Calculated properties

crystal & case & theory & remark & total net spin on oxygen atoms [electrons] & total net spin on silicon atoms [electrons] & total net spin on tin atoms [electrons] \\
\hline
alpha-quartz silicon(IV) oxide & substitutional Sn impurity at the Si site (Sn$_{\mathrm{Si}}$), q = -1, S = 1/2, approximately C1 symmetry & DD-PBE0 on HSE06 geometries & a lower, rearranged state exists & 0.53 & 0.01 & 0.46 \\